Calculated properties

| formula | symmetry | theory | result |
|---|---|---|---|
| monoclinic EuTiO₃Cl | C2/m, monoclinic | DFT (r2SCAN) | elastic constant (C46) 3.2 GPa |
| monoclinic Sc₃Ir₂Si₄ | C2/m, monoclinic | DFT (r2SCAN) | volume 16.5 Å³ per atom |
| Li9Mg3(PO4)4F3 | P63 | DFT (r2SCAN) | mean Bader charge (Li) 0.91 e; mean Bader charge (Mg) 1.78 e; mean Bader charge (P) 3.88 e; mean Bader charge (O) -1.64 e; mean Bader charge (F) -0.91 e |
| C20H10O4 | P-1 | r²SCAN+rVV10 | energy above hull 311 meV/atom; cohesive energy 5.64 eV/atom; density 1.54 g/cm³ |
| trigonal Cs₃TlMn₂Cl₈ | P3̄m1, trigonal | r²SCAN+U+rVV10 | largest spin moment within a sphere 4.27 μB |
| α-uranium metal | - | DFT (r2SCAN) | states at the Fermi level 1.90 per eV per atom |
| K3Ca2VF9 | P-3m1 | r²SCAN+U | magnetisation 0.14 T |
| Sr3Zn7Al2 | R-3m | DFT (r2SCAN) | reflectance (450 nm) 64 %; reflectance (550 nm) 64 %; reflectance (633 nm) 69 %; reflectance (650 nm) 70 % |